Simulation summary

Compound & Space group & System & Theory & ΔE_f [eV] \\
\hline
LiBiBr4 & C2/m & neutral Bi vacancy, Bi-rich & r²SCAN & 4.1 \\
ZnCd₂Te₂Se & Cmc2₁ & Vac_Cd⁰ defect, μ_Cd at the Cd-rich limit & r2SCAN+rVV10 & 2.9 \\
Ta₂MgN₄ & Cmcm & Vac_Ta⁰ defect, μ_Ta at the Ta-rich limit & r²SCAN & 7.4 \\
GaCdSbTe & R3m & Vac_Te⁰ defect, μ_Te at the Te-rich limit & r2SCAN+rVV10 & 2.2 \\
InTi₂N MAX phase & - & Vac_N⁰ defect, μ_N at the N-rich limit & DFT-LDA & 5.4 \\
VTi₂C₃ & Immm & Va_C⁰ defect, μ_C at the C-rich limit & r²SCAN & 0.1 \\
Y2MgS3 & P-3m1 & neutral S vacancy, S-rich & r²SCAN & 4.7 \\
potassium tungstate & C2/m & Vac_O⁰ defect, μ_O at the O-rich limit & r²SCAN & 5.1 \\